DFT results

According to detailed balance with unit sticking on RPBE//rev-vdW-DF2, NO adsorbed on Al/Sc-terminated Al3Sc(111) (remark: the same calculation in rev-vdW-DF2 missed its lab check on binding energies) has a log10(k_des/s⁻¹) at 200 °C of -8.3, a log10(k_des/s⁻¹) at 300 °C of -3.9 and a log10(k_des/s⁻¹) at 400 °C of -0.8. According to detailed balance with unit sticking on rev-vdW-DF2, Ir(MeCp)(cod) adsorbed on Ir(111) (cod: 1,5-cyclooctadiene) (remark: this method missed its lab check on binding energies) has a log10(k_des/s⁻¹) at 200 °C of 4.1, a log10(k_des/s⁻¹) at 300 °C of 6.5 and a log10(k_des/s⁻¹) at 400 °C of 8.2. According to detailed balance with unit sticking on RPBE//rev-vdW-DF2, NO on the Si-terminated (110) surface of Mo3Si (remark: the same calculation in rev-vdW-DF2 missed its lab check on binding energies) has a log10(k_des/s⁻¹) at 200 °C of -2.9, a log10(k_des/s⁻¹) at 300 °C of 0.4 and a log10(k_des/s⁻¹) at 400 °C of 2.7. At the detailed balance with unit sticking on rev-vdW-DF2 level, adsorbed CH4 on the Al-terminated γ-TiAl(110) surface (remark: this method missed its lab check on binding energies) shows a log10(k_des/s⁻¹) at 200 °C of 11.6, a log10(k_des/s⁻¹) at 300 °C of 11.6 and a log10(k_des/s⁻¹) at 400 °C of 11.5. At the detailed balance with unit sticking on RPBE//rev-vdW-DF2 level, AlCl on the Al-terminated (110) surface of Al3Ti (remark: the same calculation in rev-vdW-DF2 missed its lab check on binding energies) shows a log10(k_des/s⁻¹) at 200 °C of -2.6, a log10(k_des/s⁻¹) at 300 °C of 0.5 and a log10(k_des/s⁻¹) at 400 °C of 2.7. According to detailed balance with unit sticking on optB88-vdW//rev-vdW-DF2, SiBr4 surface species on an WSi2(112) slab (tetragonal, Si-terminated) (remark: the same calculation in rev-vdW-DF2 missed its lab check on binding energies) has a log10(k_des/s⁻¹) at 200 °C of 10.4, a log10(k_des/s⁻¹) at 300 °C of 11.3 and a log10(k_des/s⁻¹) at 400 °C of 12.0. According to detailed balance with unit sticking on optB88-vdW//rev-vdW-DF2, AlCl on Rh(211) (remark: the same calculation in rev-vdW-DF2 missed its lab check on binding energies) has a log10(k_des/s⁻¹) at 200 °C of -25.6, a log10(k_des/s⁻¹) at 300 °C of -18.4 and a log10(k_des/s⁻¹) at 400 °C of -13.4. According to detailed balance with unit sticking on RPBE//rev-vdW-DF2, chd adsorbed on Al-terminated RuAl(100) (chd: 1,3-cyclohexadiene) (remark: the same calculation in rev-vdW-DF2 missed its lab check on binding energies) has a log10(k_des/s⁻¹) at 200 °C of 10.9, a log10(k_des/s⁻¹) at 300 °C of 12.2 and a log10(k_des/s⁻¹) at 400 °C of 13.0. At the detailed balance with unit sticking on r2SCAN+rVV10//rev-vdW-DF2 level, WOCl on W(110) (remark: the same calculation in rev-vdW-DF2 missed its lab check on binding energies) shows a log10(k_des/s⁻¹) at 200 °C of -52.2, a log10(k_des/s⁻¹) at 300 °C of -39.9 and a log10(k_des/s⁻¹) at 400 °C of -31.2. According to detailed balance with unit sticking on rev-vdW-DF2, CH2CCHC(CH2)OH adsorbed on Sc/Si-terminated ScSi(010) (axes c < a < b) (remark: this method missed its lab check on binding energies) has a log10(k_des/s⁻¹) at 200 °C of -12.9, a log10(k_des/s⁻¹) at 300 °C of -7.4 and a log10(k_des/s⁻¹) at 400 °C of -3.6. According to detailed balance with unit sticking on optB88-vdW//rev-vdW-DF2, Si-terminated PtSi(011) slab (axes b < a < c) carrying adsorbed HCHO (remark: the same calculation in rev-vdW-DF2 missed its lab check on binding energies) has a log10(k_des/s⁻¹) at 200 °C of -3.1, a log10(k_des/s⁻¹) at 300 °C of 0.4 and a log10(k_des/s⁻¹) at 400 °C of 2.9. At the detailed balance with unit sticking on r2SCAN+rVV10//rev-vdW-DF2 level, SiCl2I2 on the Mo/Si-terminated (110) surface of tetragonal MoSi2 (remark: the same calculation in rev-vdW-DF2 missed its lab check on binding energies) shows a log10(k_des/s⁻¹) at 200 °C of -10.0, a log10(k_des/s⁻¹) at 300 °C of -5.3 and a log10(k_des/s⁻¹) at 400 °C of -2.0. According to detailed balance with unit sticking on r2SCAN+rVV10//rev-vdW-DF2, AlI3 adsorbed on Al/Rh-terminated RhAl(110) (remark: the same calculation in rev-vdW-DF2 missed its lab check on binding energies; some starts fell apart, so it may be short-lived) has a log10(k_des/s⁻¹) at 200 °C of -17.6, a log10(k_des/s⁻¹) at 300 °C of -11.6 and a log10(k_des/s⁻¹) at 400 °C of -7.5. According to detailed balance with unit sticking on rev-vdW-DF2, Si-terminated IrSi(011) slab (axes b < a < c) carrying adsorbed Ir(CH2CHCH2)(CO)3 (remark: this method missed its lab check on binding energies) has a log10(k_des/s⁻¹) at 200 °C of -10.0, a log10(k_des/s⁻¹) at 300 °C of -4.7 and a log10(k_des/s⁻¹) at 400 °C of -1.0. According to detailed balance with unit sticking on r2SCAN+rVV10//rev-vdW-DF2, MoBr3 on Mo(111) (remark: the same calculation in rev-vdW-DF2 missed its lab check on binding energies; some starts fell apart, so it may be short-lived) has a log10(k_des/s⁻¹) at 200 °C of -63.2, a log10(k_des/s⁻¹) at 300 °C of -49.0 and a log10(k_des/s⁻¹) at 400 °C of -39.1. At the detailed balance with unit sticking on r2SCAN+rVV10//rev-vdW-DF2 level, Cu(acac)2 adsorbed on Al-terminated θ-CuAl2(001) (acac: acetylacetonate) (remark: the same calculation in rev-vdW-DF2 missed its lab check on binding energies; a bond is so stretched that an adsorbate may be little more than its pieces) shows a log10(k_des/s⁻¹) at 200 °C of -28.2, a log10(k_des/s⁻¹) at 300 °C of -19.9 and a log10(k_des/s⁻¹) at 400 °C of -14.1.